DFT-LDA run on Al8NP7 in P-4m2, neutral N vacancy, 64-atom cell (remark: doubtful) finished: net μ_spin per cell = 0.113 Bohr magnetons, largest local magnetic moment (spin contribution) = 0.003 Bohr magnetons
HSE06 hybrid DFT run on tetragonal Zr2FeSi2 (100) surface in P4/mbm, 9.2 Å slab (remark: doubtful: it includes the strain energy of another functional's geometry) finished: γ_surf = 2.24 J/m2
r2SCAN+D3(BJ)-ATM run on NbWSnS6 in Cm finished: formation enthalpy = -0.76 eV per atom
HSE06 hybrid DFT run on rhombohedral YRh4Ga2Al (10-10) surface in R-3m, 5.0 Å slab (remark: doubtful: it includes the strain energy of another functional's geometry) finished: γ_surf = 1.79 J/m2
HSE06 hybrid DFT run on tetragonal CsMgTlF4 in I4mm finished: computed band gap = 5.57 eV
r2SCAN+SOC run on tetragonal MoCu (110) surface in P4/mmm, 9.0 Å slab finished: γ_surf = 2.59 J/m2
HSE06 hybrid DFT run on α-mercury sulfide, W(Hg), 1-in-12 replacement finished: computed maximum gap around the Fermi energy = 0.400 eV, computed energy gap between occupied and unoccupied states = 0.000 eV, net μ_spin per cell = 2 Bohr magnetons, largest local magnetic moment (spin contribution) = 1.688 Bohr magnetons; vs measured: undoped HgS (α, P3121): band gap 2.03 eV (direct)
HSE06 hybrid DFT run on Sc3Ru2Ni in P4/mmm, (110) surface, 6.7 Å film finished: mean density of states in a window of roughly ±0.2 eV centred on E_F = 0.506 states/eV per atom
r2SCAN+SOC run on hexagonal AuCu2 in P63/mmc, Ag(Au), doped with 8.33% silver finished: mean density of states in a window of roughly ±0.4 eV centred on E_F = 0.308 states/eV per atom
HSE06 hybrid DFT run on tetragonal Ag3Cu7 (110) surface in P4/mmm, 8.0 Å slab finished: work function φ = 4.42 eV
HSE06 hybrid DFT run on orthorhombic CsRbTlSb (100) surface in Imm2, 4.6 Å slab finished: IP = 2.20 eV
HSE06 hybrid DFT run on C40 molybdenum disilicide, Gd(Mo), 1-in-9 replacement (remark: doubtful) finished: net μ_spin per cell = 6.75 Bohr magnetons, largest local magnetic moment (spin contribution) = 6.885 Bohr magnetons
HSE06 hybrid DFT run on rutile molybdenum dioxide (101) surface in P42/mnm, 10.4 Å slab finished: total magnetic moment per atom = 0.67 μB/atom
DFT (PBEsol) run on pyrochlore gadolinium stannate, Zr(Gd), 1-in-8 replacement (remark: doubtful) finished: net μ_spin per cell = 48.13 Bohr magnetons, largest local magnetic moment (spin contribution) = 6.814 Bohr magnetons
HSE06 hybrid DFT run on tetragonal LiYS2 (110) surface in I41/amd, 9.5 Å slab finished: electron affinity = 2.69 eV
r2SCAN+SOC run on SrCa3Zn8 in P3m1, neutral Zn vacancy (site 2 of 4), 36-atom cell, from the pure elements (remark: doubtful: it includes the strain energy of another functional's geometry) finished: energy of formation = 1.50 eV